F interstitial at the Σ9 (221)/[1-10] symmetric tilt GB in CsCl-type NiAl, ground-state solute position, one solute per 0.74 nm² of boundary | r2SCAN | distance from the F solute to the nearest Al atom 1.82 Å | distance from the F solute to the nearest Ni atom 2.35 Å | Bader charge of the fluorine solute -1.03 e | F solute Voronoi volume 11.7 Å³
F interstitial segregant at the (112)[1-10] symmetrical tilt grain boundary in CuAl2 (θ phase), ground-state solute position, one solute per 0.83 nm² of boundary | r2SCAN | distance from the F solute to the nearest Al atom 1.78 Å | F solute Voronoi volume 13.7 Å³
interstitial F at the Σ5 (310)[001] symmetric tilt grain boundary in RhAl with the CsCl structure, ground-state solute position, one solute per 0.84 nm² of boundary | r2SCAN | distance from the F solute to the nearest Al atom 1.86 Å | Bader charge of the fluorine solute -1.07 e | F solute Voronoi volume 12.0 Å³